Computed values

We ran PBE0 on Se in #152 (P = 4 GPa) (remark: doubtful: it includes the strain energy of another functional's geometry) and found that its enthalpy difference with respect to the P3221 structure is -0.340 meV/atom.